Al3Sc (scandium trialuminide) [Pm-3m], vacancy-mediated Co diffusion, on Al's site, paired with a vacancy of Al; RPBE on r²SCAN geometries; magnetic moment of the cobalt atom in the minimum-energy configuration: 0.64 Bohr magnetons